Compound & Symmetry & Theory & Result \\
\hline
Al1 Ga1 Sc1 & No. 71 & r2SCAN meta-GGA & Sc 3d partial density of states at the Fermi level per eV per Sc atom 0.64; Ga 4s partial density of states at the Fermi level per eV per Ga atom 0.024; Ga 4p partial density of states at the Fermi level per eV per Ga atom 0.15; Al 3p partial density of states at the Fermi level per eV per Al atom 0.19 \\
Cu1 O1 Sc2 Zr1 & No. 123 & r2SCAN meta-GGA & average Sc Bader charge 1.36 e; average Zr Bader charge 1.06 e; average Cu Bader charge -2.18 e; average O Bader charge -1.60 e \\
Bi4 Cu2 La1 O12 Sr3 & No. 1 & r2SCAN+rVV10 & rigidity modulus 33.0 GPa; E 84.1 GPa; Poisson ratio 0.27; ρ 7.51 g/cc; inverse volume compressibility 58.3 GPa; universal anisotropy index A^U 0.98 \\
Li2 Mn1 S4 Sc1 & No. 10 & r2SCAN meta-GGA & formation energy -1.56 eV per atom \\